{"compound": "threefold-coordinated In atom (two As neighbors, one O neighbor, one dangling bond) near the HfO2/In-terminated InAs(001) interface", "system": "0.2 Å inside InAs from interface 1, the cation-terminated top InAs (001) surface capped by HfO2", "method": "r2SCAN", "remark": "one site in one model; shallow levels aren't counted", "stable charge across the gap of InAs [e]": 1}